First-principles data

r2SCAN gives monoclinic YScSi2O7 (C2, monoclinic) a Raman shift of the strongest line of 429 1/cm, an area percentage of the strongest Raman peak of 12, a Raman efficiency dS/dΩ of the most intense line of 15 ×10⁻⁹ per cm per sr, a total Raman scattering efficiency of 120 ×10⁻⁹ per cm per sr and an average electronic dielectric constant of 3.22.

r²SCAN+SOC predicts that hole carriers in tetragonal Sr4Hf3O10 (I4/mmm, tetragonal) has a thermoelectric power at 600 K and a carrier density of 1e+18 cm⁻³ of 784 μV K⁻¹, a thermoelectric power at 600 K and a carrier density of 1e+19 cm⁻³ of 586 μV K⁻¹, a thermoelectric power at 600 K and a carrier density of 1e+20 cm⁻³ of 390 μV K⁻¹ and a thermoelectric power at 600 K and a carrier density of 1e+21 cm⁻³ of 207 μV K⁻¹.

r²SCAN+SOC gives monoclinic PtCr2O8 (C2/m, monoclinic) (remark: The undoped crystal's own electrons and holes change the coefficient by 10 μV/K or more up to 10¹⁹ per cm³ at 900 K, and the second set's often at heavier doping and lower temperature too. Those values, of which some even have their sign reversed, hang on the gap, and on giving electrons and holes the same relaxation time. r2SCAN usually makes a gap too narrow. HSE06 gives these bands a gap of 2.12 eV) an intrinsic carrier concentration n_i at T = 600 K of 3.4e+16 per cm³ and an intrinsic carrier concentration n_i at T = 900 K of 1.6e+18 per cm³.

r²SCAN+U and HSE06 predicts that orthorhombic iron(III) oxyfluoride (Pmn21, orthorhombic) has a wavenumber of the highest-lying longitudinal polar phonon of 771 1/cm.

r²SCAN+rVV10 predicts that Ca3TeS2 (P-3m1) has a single-axis rms displacement u_rms (Ca, 298 K) of 0.095 Å, a single-axis rms displacement u_rms (Te, 298 K) of 0.089 Å and a single-axis rms displacement u_rms (S, 298 K) of 0.090 Å.

r²SCAN+rVV10 gives triclinic C18H20CuN4O6 (P-1, triclinic) an average vibrational frequency of the nitrogen atoms of 698 1/cm, an average vibrational frequency of the hydrogen atoms of 1682 1/cm, an average vibrational frequency of the copper atoms of 204 1/cm, an average vibrational frequency of the carbon atoms of 863 1/cm and an average vibrational frequency of the oxygen atoms of 484 1/cm.

r²SCAN+SOC gives electrons in the conduction band of tetragonal CuIn3P2Te2 (P-4m2, tetragonal) (remark: The undoped crystal's own electrons and holes change the coefficient by 10 μV/K or more up to 10¹⁸ per cm³ at 600 K and up to 10¹⁹ at 900 K, and the second set's often at heavier doping and lower temperature too. Those values hang on the gap, and on giving electrons and holes the same relaxation time. r2SCAN usually makes a gap too narrow. HSE06 gives these bands a gap of 0.66 eV) a peak relaxation-time-normalized power factor at 300 K of 2.9 ×10¹⁰ W/(m K² s), a peak relaxation-time-normalized power factor at 600 K of 12 ×10¹⁰ W/(m K² s) and a peak relaxation-time-normalized power factor at 900 K of 28 ×10¹⁰ W/(m K² s).

r2SCAN gives monoclinic Mg2AsPO7 (Cm, monoclinic) a wavenumber of the most intense infrared band of 1080 1/cm, an intensity of the strongest IR band of 841 km/mol, a total infrared absorption intensity of 7659 km/mol and a wavenumber of the highest-lying longitudinal polar phonon of 1162 1/cm.

r2SCAN predicts that stannite copper manganese tin sulfide (I-42m, tetragonal) has a phonon band center of 194 1/cm, a Debye temperature from the mean phonon frequency of 372 K, a largest gap in the phonon spectrum of 70 1/cm, a vibrational energy at 0 K of 36.1 meV atom⁻¹ and a specific heat at constant volume at 298 K of 0.425 kJ/(kg K).

r²SCAN+rVV10 gives PbO (Pmn21) an ω_max of 535 1/cm, a highest zone-center longitudinal optical phonon frequency of 535 1/cm, a phonon band center of 205 1/cm, a Debye temperature from the mean phonon frequency of 392 K, a largest gap in the phonon spectrum of 0 1/cm and a vibrational energy at 0 K of 38.0 meV atom⁻¹.

r²SCAN and r²SCAN+rVV10 gives tetragonal Ag6TaVS8 (P-4m2, tetragonal) a clamped-ion dielectric permittivity ε(∞) of 4.99, an ionic permittivity of 0.41, a refractive index of 2.23, an optical anisotropy Δn of 0.001, a sub-gap reflectivity R of 0.145 and an optical polarizability of 57.9 Å³ per formula unit.

r2SCAN gives monoclinic BaCaAlF7 (P2/c, monoclinic) a wavenumber of the most intense infrared band of 573 1/cm, an intensity of the strongest IR band of 319 km/mol, a total infrared absorption intensity of 2824 km/mol and a wavenumber of the highest-lying longitudinal polar phonon of 688 1/cm.

r2SCAN gives NH4AgMoS4 (I-4) a refractive index for light polarized perpendicular to the c axis of 2.274 and a refractive index for polarisation parallel to the c-axis of 2.542.

HSE06 predicts that arsenopyrite-type RuAsS has a clamped-ion dielectric permittivity ε(∞) of 15.6, a refractive index of 3.95, an optical anisotropy Δn of 0.186, a sub-gap reflectivity R of 0.355 and an optical polarizability of 9.65 Å³ per formula unit.

HSE06+SOC gives Bi6GeTe10 (R-3m) an intrinsic carrier concentration n_i at T = 300 K of 1.1e+18 per cm³, an intrinsic carrier concentration n_i at T = 600 K of 9.1e+18 per cm³ and an intrinsic carrier concentration n_i at T = 900 K of 2.8e+19 per cm³.

r²SCAN+U and PBEsol+U gives triclinic Sr3V2O6 (P-1, triclinic) a wavenumber of the highest-lying longitudinal polar phonon of 623 1/cm.